When ZrHfBaCaO6 (Pm, no. 6) is calculated with PBE, the calculated Eg^dir is 3.731 eV.
We ran r²SCANh on SnCs2ClI5 (I4mm, no. 107) (at 1 GPa) and found that its calculated Eg^dir is 0.925 eV.
When R-Nb2O5 is calculated with HSE06@PBE, the calculated Eg^dir is 4.857 eV. In experiments on Nb2O5 (orthorhombic, Pbam), the band gap is 3.5 eV.
We ran PBE0@PBE on MgBaF2Cl2 (Cm, no. 8) and found that its calculated Eg^dir is 7.353 eV.